{"compound": "MoN (molybdenum nitride)", "space_group": "#62", "system": "P at an interstitial site, most stable site, P takes a site of N and pushes that atom out, P next to 6 Mo and 7 N, host N displaced off the lattice sites", "method": "r2SCAN", "d_min(P-Mo) [Å]": 2.33, "d_min(P-N) [Å]": 2.73, "off-center displacement of P from the vacancy at the nearest ideal N site [Å]": 0.03}